Calculations on Mn2VI6 (C2/m) with r2SCAN+U+rVV10 yield a distance to the convex hull of 0.0 meV/atom, a density of 5.06 g/cc and a formation energy per atom including spin-orbit coupling of -0.805 eV atom⁻¹.
With r2SCAN, we obtain for Pd8Bi2S (Immm) a N(E_F) of 0.48 per eV per atom.
Calculations on Sr2InSi (Amm2) with r2SCAN (remark: metallic, and in good metals electrons carry most of the heat) yield an electronic thermal conductivity LσT at 300 K (Wiedemann–Franz) of 13 W m⁻¹ K⁻¹, a B/G of 1.33, a longitudinal elastic wave velocity (v_l) of 4.27 km/s, a transverse sound velocity of 2.62 km/s, a mean acoustic wave velocity of 2.89 km/s, a T_D of 271 K and a minimum lattice contribution to the thermal conductivity of 0.52 W m⁻¹ K⁻¹.
With r2SCAN, we obtain for MnIr5Al6 (Cmmm) an electric field gradient (EFG) V_zz at manganese nuclei of -5.32 ×10²¹ V/m², an asymmetry parameter of the electric field gradient at Mn of 0.46, a Mn quadrupolar coupling magnitude of 42.5 MHz and a maximum manganese nuclear quadrupole resonance (NQR) frequency of 12.3 MHz.
With r2SCAN+U, we obtain for Pb4MnSb3O13 (Cm) a V/N of 13.8 Å³ per atom.
Calculations on Ge4TeSe3 (R3m) with GW (G₀W₀@HSE06) yield a calculated electronic band gap of 0.43 eV.
With r2SCAN, we obtain for TiCo6Ge6 (P6/mmm) a shear modulus of 113 GPa, a Young modulus of 283 GPa, a Poisson's ratio (μ) of 0.25, a density of 8.50 g/cc, a bulk modulus of elasticity of 189 GPa and an A_U of 0.14.
Calculations on Ga2O3 (R3m) with r2SCAN yield an average Bader charge of Ga of 1.98 e and an average Bader charge of O of -1.32 e.
With r2SCAN, we obtain for Ti2Nb2Rh (I4/mmm) a L* value of 83, a CIELAB a* (+ red, − green) of 0.00, a CIELAB yellow-blue coordinate b* of 7 and a CIELAB chroma C* of 7.
Calculations on HfZr5Rh6 (C2/m) with r2SCAN yield an ω_p of 3.63 eV, a r.m.s. Fermi speed of 4.78 ×10⁵ m/s, an electrical resistivity times electron MFP of 18.8 ×10⁻¹⁶ Ω m², a minimum unscreened plasma frequency of 2.47 eV, a highest plasma frequency ω_p in any direction of 4.34 eV and a ρ × λ (best axis) of 13.0 ×10⁻¹⁶ Ω m².
With r2SCAN, we obtain for Nb3CTe3 (P21/m) a DOS at the Fermi level (SOC included) of 0.37 per eV per atom.
With r2SCAN+U, we obtain for dolomite-type CaCo(CO3)2 a B/G of 2.49, a longitudinal elastic wave velocity (v_l) of 6.89 km/s, a transverse sound velocity of 3.52 km/s, a mean acoustic wave velocity of 3.95 km/s, a T_D of 533 K and a minimum lattice contribution to the thermal conductivity of 1.6 W m⁻¹ K⁻¹.
With r2SCAN, we obtain for Ca4Pd (Ibam) a L* value of 88, a CIELAB a* (+ red, − green) of -1, a CIELAB yellow-blue coordinate b* of 15 and a CIELAB chroma C* of 15.
Calculations on Sc5HfGa6 (Immm) with r2SCAN yield a L* value of 81, a CIELAB a* (+ red, − green) of 1, a CIELAB yellow-blue coordinate b* of 2 and a CIELAB chroma C* of 2.
With r2SCAN, we obtain for Rh3InSnS2 (R-3m) a reflectivity (450 nm) of 41 %, a reflectivity (550 nm) of 46 %, a reflectivity (633 nm) of 56 % and a reflectivity (650 nm) of 57 %.
Calculations on Sc2CBr2 (P-3m1) with r2SCAN+rVV10 yield an average Bader charge of Sc of 1.79 e, an average Bader charge of C of -2.19 e and an average Bader charge of Br of -0.69 e.